{"compound": "a-InGaZnO4 (cooling rate 3 K/ps)", "system": "O atom (neighbours In at 2.08 Å (which has 5 O), In at 2.12 Å (5 O), In at 2.17 Å (6 O); 2.54 Å from the defect) at an O vacancy holding two H (charge 0; as two H on metals; the missing O was bonded to 1 In, 1 Ga and 2 Zn; nearest metals Ga at 1.9 Å, Zn at 2.2 Å, In at 2.4 Å, Zn at 2.5 Å and Ga at 3.5 Å)", "method": "r2SCAN ΔSCF", "remark": "not checked against measurements; a learned potential made the glass", "core-level O 1s binding-energy shift (relative to its element's mean in the defect-free film) [eV]": -0.35}